Task: estimate the PET-OMAD-S (machine-learned potential) result for zinc-blende GaSb.
Answer: polycrystalline longitudinal sound velocity 3.861 km/s, transverse elastic wave velocity in the polycrystal 2.172 km/s and θD^el 235.5 K
Measurements on it find a longitudinal speed of sound of 4.26 km/s (298 K), a transverse speed of sound of 2.52 km/s and a Debye temperature of 265 K.

Task: estimate the AM05 result for MnZn₃ (0001) (space group P6₃/mmc) (8.7 Å thick).
Answer: total magnetic moment per atom 0.9 μB/atom

Q: What does PET-OMAD-S (machine-learned potential) give for Ga₂Te₃ (112̄0) (space group R3̄m) (6.1 Å thick)?
A: The surface formation energy is 0.4 J/m2.

Q: What does PBEsol+D3 give for ordered Mg₀.₅Zn₀.₅Se (112̄0) (space group R3m) (8.2 Å thick)?
A: The ionization potential (IP) is 6.0 eV.